tetragonal PbTiO3 (space group P4mm), -0.8% biaxial strain in the (001) plane by DFT-PBE (remark: doubtful: it relaxed to a cell whose proportions differ from the given one's by over 8%) → strain-induced change in total energy 0.931 meV atom⁻¹, average in-plane stress (σ_xx + σ_yy)/2 (tensile > 0) -1.332 GPa
MoWSi4 (space group Cmmm) by DFT-PBE → volume per atom 13.6 Å3/atom
SrFCl (space group P4/nmm), lattice parameters set to BaFCl values by DFT-PBE → computed lowest direct band-gap energy E_dir 5.267 eV
HfZrSe2Te2 (space group P-3m1) by r²SCAN+D3(BJ) → lattice parameter along the a axis 3.862 Å, lattice parameter c 12.96 Å, mass per unit volume 6.771 g/cm^3, mean nearest-neighbour distance 2.784 Å, smallest first-neighbour distance of tellurium 2.859 Å, distance from Te to its farthest first-shell neighbor 2.859 Å
ReWS3Te (space group P3m1) by PBE+D3(BJ) → mass per unit volume 8.831 g/cm^3, mean nearest-neighbour distance 2.457 Å, lattice parameter along the a axis 3.175 Å, lattice parameter c 12.79 Å, average distance from the Re site to its 6 nearest neighbors 2.576 Å
Ga2AlP3 (space group I-4m2), +2% (001) biaxial strain by HSE06@PBE → computed band gap 2.02 eV
TiO2(B) (space group C2/m) by GLLB-SC → directionally averaged hole effective mass (harmonic mean) 4.163 m0 [lab value: TiO2 (anatase, I41/amd): hole mass = 0.8 m_e (298 K)]
NbInS4 (space group Cmmm) by CHGNet 0.3.0 (machine-learned potential) → volume per atom 23.6 Å3/atom